Simulation summary

formula; space group; functional; net spin moment [μB per atom]
CrBO3; R-3c, no. 167; PBE+U; 0.60